DFT results

PET-MAD-S 1.6 (machine-learned potential) run on rock-salt indium mononitride, neutral N vacancy, 32-atom cell, In-rich finished: defect formation energy = 1.5 eV
GGA-PBEsol run on Al5P3As2 (#119), neutral As vacancy, 50-atom cell, from the pure elements finished: defect formation energy = 3.6 eV